{"compound": "Bi3Na3S2Se4", "space_group": "#164", "system": "neutral Bi monovacancy (VBi)", "method": "r2SCAN+rVV10", "vacancy-induced Δμ_tot [μ_B]": 1}
{"compound": "BeCa2P4Zn3", "space_group": "#12", "method": "r2SCAN", "computed lowest direct bandgap [eV]": 1.01}
{"compound": "BaMn3(P2O7)2", "space_group": "P21/c", "system": "(010) surface", "method": "r2SCAN+U", "surface formation energy [J/m^2]": 0.69}
{"compound": "Ca3O9Sc4", "space_group": "#12", "system": "(11-1) surface", "method": "PBEsol", "surface formation energy [J/m^2]": 1.35}